Calculations on an O atom (bonded to 2 In and 1 Ga; 2.98 Å from the defect) at an O vacancy holding one H (charge +1; as H on metal; the missing O was bonded to 2 Ga and 1 Zn; nearest metals Ga at 1.8 Å, Ga at 2.1 Å, Zn at 2.7 Å, In at 3.6 Å and In at 3.9 Å) in InGaZnO4 (amorphous, low density, 5.24 g/cm³) with r²SCAN (remark: not checked against measurements; a learned potential made the glass; without the cell's charged background, about 0.2 eV higher per unit of positive charge; with the core hole its sign may differ) yield an initial-state chemical shift of the O 1s binding energy from its mean in the defect-free film of 0.02 eV and an initial-state O 1s core-level shift (CLS) from the same atom's binding energy in the pristine structure of -0.01 eV.